Computed values

Task: estimate the CCSD(T) with measured sublimation enthalpies and rev-vdW-DF2's formation energy of the solid result for the reaction 6 AlH3(N(CH3)3)(g) + 4 Ti(CH3)Cl3(g) → TiAl2(s) + 3 TiCl4(g) + 4 AlH2(CH3)(g) + 6 N(CH3)3(g) + 5 H2(g).
Answer: ΔH_298K for the reaction 2.96 eV

Task: estimate the harmonic transition-state theory on optB88-vdW//rev-vdW-DF2 result for the transfer of one hydrogen atom from adsorbed AlH(N(CH3)3) to the Al/Co-terminated CoAl(110) surface (leaving adsorbed Al(N(CH3)3)) (remark: the same calculation in rev-vdW-DF2 missed its lab check on barriers).
Answer: decadic logarithm of the forward rate coefficient in s⁻¹ at 200 °C 13.0, decadic logarithm of the forward rate coefficient in s⁻¹ at 300 °C 13.1, decadic logarithm of the forward rate coefficient in s⁻¹ at 400 °C 13.1 and common logarithm of the rate constant of the back reaction in s⁻¹ per site, at 300 °C and unit coverages 10.9

Q: What does HISS give for a Si dangling bond (backed by three Si, a centre of the Pb family) near the interface of SiO2/Si(110) interface (0.9 Å into the Si from interface 1, total charge 0, reaction: Si• + H2O → Si-OH + H) (remark: one path at one site in one model; the bonds that change differ from those named; the released atom ends up bonded, not free; not checked against measurements)?
A: The reverse reaction barrier is 1.10 eV.

Task: estimate the PBEsol (partly with r2SCAN force constants) + T-matrix and Boltzmann transport result for zinc-site arsenic in rhombohedral IGZO (ZnInGaO4) (space group R3m) (ordered structure, +3 charge state, defect concentration 1×10²⁰ cm⁻³, electron-phonon scattering neglected) (remark: the same calculation in r2SCAN missed its lab check on dopants that give free carriers; the defect's scattering is probably a little low; the real, disordered material conducts heat much less well).
Answer: mode-averaged phonon-defect scattering rate at ν = 0.5 THz 0.12 ns⁻¹, mode-averaged phonon-defect scattering rate at ν = 1 THz 2.2 ns⁻¹, mode-averaged phonon-defect scattering rate at ν = 1.5 THz 15 ns⁻¹, mode-averaged phonon-defect scattering rate at ν = 2 THz 97 ns⁻¹, mode-averaged phonon-defect scattering rate at ν = 3 THz 85 ns⁻¹ and mode-averaged phonon-defect scattering rate at ν = 4 THz 110 ns⁻¹

Task: estimate the HSE06 on r2SCAN geometries result for a Ga atom (bonded to 5 O; 3.46 Å from the defect) at interstitial H (charge -1; as a hydroxyl; nearest metals Ga at 2.4 Å, Ga at 2.5 Å, Ga at 2.5 Å, Ga at 2.6 Å and Ga at 2.7 Å) in amorphous Ga2O3 (remark: such values missed their lab check; a learned potential made the glass; metals trap two of the electrons, and in HSE06 such forms are almost never as stable as charge +1; includes a lasting rearrangement of the glass).
Answer: ⁷¹Ga C_Q 16.8 MHz

Q: What does ωB97M-V/C-PCM//B3LYP-D4 give for the attack by the O atom of aqueous NH2OH on TiO2 (modeled by the Ti(OH)3-OTi(OH)3 cluster) with rupture of the Ti–O bond (3 additional explicit water molecules, 1 M etchant, direct pathway without adduct formation) (remark: this method missed its lab check; in ωB97M-V/SMD it lies below a neighboring minimum, so is no barrier from that side; includes the metal's uptake of water; the metal may hold too few waters; forms with a further bridge, which can be much lower, were left out)?
A: The Gibbs energy of the transition state relative to the separated reactants (Ti-O forms and Ti-O breaks, 25 °C) is 30.8 kJ/mol.

Q: What does r2SCAN on HSE06 geometries give for an interstitial boron atom in 4H-carborundum (4H polytype, charge 0, spin 1/2, about Cs symmetry, nucleus: C with 4 Si at 1.86 to 1.89 Å, 2.81 Å from the atom with the most spin, mean of 2 alike) (remark: this charge is never the stable one)?
A: The ∫(ρ↑ − ρ↓) dV over the atom's Voronoi cell is 0.018 electrons.

Task: estimate the ωB97M-V//ωB97X-D3(BJ) result for the gas-phase dissociation GaHMeCl → GaMeCl + H (remark: not checked against measurements).
Answer: dissociation energy at 0 K 3.31 eV

Task: estimate the RPBE-D3//r2SCAN+rVV10 result for AlHMe2 adsorbed on fluorinated α-Al2O3(0001), with 15.3 bridging F per nm² (0.73 intact molecules per nm²) (remark: not checked against measurements; counts from the monomer, though the vapour can be largely dimers).
Answer: adsorbate binding energy Eb (more negative = stronger binding) -0.31 eV

Q: What does HSE06//r2SCAN+rVV10 give for the reaction HF(g) → HF(surface, split or whole) on rearranged hydroxylated h-La2O3(0001) (OH-terminated) + 6.7 adsorbed HF/nm² (cell area 1.20 nm²) (remark: not checked against measurements; a rebuilt layer, which a real surface needn't reach)?
A: The ΔEr averaged over coverage from 0 to this value is -1.76 eV and the mean ΔE_rxn from 5.0 nm⁻² up to this coverage is -1.52 eV.

Q: What does B3LYP-D4/C-PCM with no outer waters give for the [TeCl2(OH)2(H2O)] species in an aqueous medium (distorted square pyramidal, S = 0)?
A: The length of the shortest Te–Cl bond is 2.497 Å, the longest Te–Cl bond is 2.568 Å, the shortest distance from Te to a coordinated hydroxide oxygen is 1.966 Å, the longest Te–OH bond is 1.983 Å and the Te–OH₂ distance is 2.627 Å.

Task: estimate the DFT (r2SCAN) result for interstitial F at the coincidence interface of Si-terminated CoSi2(111) with β-Si3N4(0001) (one solute atom per 0.49 nm², matched at 4:1 surface cells, rotated by 0°, Si3N4 strained by -1.2% and -1.2%) (remark: not checked against measurements; an idealized interface, with no sites tried inside the Si3N4).
Answer: segregation energy of the most favorable segregation site, with respect to an interstitial site in bulk CoSi2 (negative for binding) -2.92 eV

Task: estimate the r2SCAN on r2SCAN+rVV10 geometries result for Y in place of Hf paired with a vacancy of O at the 180° domain wall on (010) in polar orthorhombic (Pca21) HfO2 (with the tetragonal pattern kept and the polar layers in register, charge +1, defect at (0, 0, 0) and (0.25, -0.25, 0.25) of the non-polar parent's cell, 3-fold O site, one defect per 53 Å² of wall, wall moving with oxygen staying in its cation tetrahedron) (remark: not checked against measurements).
Answer: intrinsic domain-wall motion barrier (no defect) for the same wall area 0.282 eV

Task: estimate the PBEsol on r2SCAN geometries result for an extra Cu atom in amorphous Ta2O5 (mean over cells' lowest sites) (remark: not checked against measurements; a learned potential made the glass).
Answer: (+/2+) CTL above the VBM 1.38 eV

Q: What does HISS give for the nitrogen self-interstitial in β-trisilicon tetranitride (spin magnetic moments of 1 and 0 μB in charge states -2 and -3, respectively, metastable in charge state -2) (remark: one charge is never the lowest (negative U); an unsure charge correction; such values missed their lab check)?
A: The ΔE_rel at q = -2, initial geometry q = -3 is 1.01 eV, the Huang–Rhys factor in charge state -2, starting from the geometry of charge state -3 is 15, the effective phonon energy at charge -2, -2/-3 configuration coordinate is 60 meV, the ΔE_rel at q = -3, initial geometry q = -2 is 1.06 eV, the Huang–Rhys factor in charge state -3, starting from the geometry of charge state -2 is 15 and the effective phonon energy at charge -3, -2/-3 configuration coordinate is 65 meV.

Task: estimate the DFT (r2SCAN) result for an O atom (bonded to 2 In and 1 Zn; to 1 In, 1 Ga and 1 Zn without the defect; 2.08 Å from the defect) at interstitial H (charge -1; as a hydroxyl; nearest metals Ga at 2.3 Å, In at 2.7 Å, In at 2.7 Å, Zn at 3.1 Å and In at 3.2 Å) in amorphous In-Ga-Zn oxide (In:Ga:Zn = 3:1:2) (remark: not checked against measurements; a learned potential made the glass; metals trap two of the electrons, and in HSE06 such forms are almost never as stable as charge +1; includes a lasting rearrangement of the glass; without the cell's charged background, about 0.2 eV higher per unit of positive charge; with the core hole its sign may differ).
Answer: ΔEB(O 1s, initial state) with respect to the pristine-film O average -0.47 eV and O 1s binding energy shift without final-state effects, relative to the same atom in the absence of the defect -0.39 eV